[PET-OMAD-S (machine-learned potential)] CdSiP₂ chalcopyrite: volume per atom = 21 Å³/atom